Computed values

We ran r²SCAN on a (100)-oriented surface of michenerite (BiPdTe) and found that its WF is 4.50 eV.
We ran r²SCAN on the (110) surface of TmPd2In (Fm-3m) and found that its WF is 3.82 eV.
When a (110)-oriented surface of AuHf2Re (Fm-3m) is calculated with r2SCAN+rVV10, the WF is 4.36 eV.
We ran r²SCAN on the (110) surface of Li2BaPd2 (I4/mmm) and found that its WF is 2.65 eV.
We ran r²SCAN on a (001)-oriented surface of Li3Te2 (P4/nmm) and found that its WF is 6.51 eV.
We ran GGA-PBE on a (110)-oriented surface of B2Nb3 (P4/mbm) and found that its WF is 3.61 eV. Experiment gives B2Nb3 (P4/mbm) a work function of 3.35 eV (extrapolated to 0 K from linear high-temperature dependence).
We ran r²SCAN on a (110)-oriented surface of AlRuY2 (Fm-3m) and found that its WF is 3.42 eV.
When a (110)-oriented surface of AcRh (Pm-3m) is calculated with GGA-PBE, the WF is 2.71 eV.
We ran GGA-PBE on the (100) surface of LaPt (Fm-3m) and found that its WF is 3.18 eV.